Calculated properties

formula; space group; method; atomic volume [Å³ per atom]
cubic Ti4Pt4SiGe3; P-43m; DFT (LDA); 16.7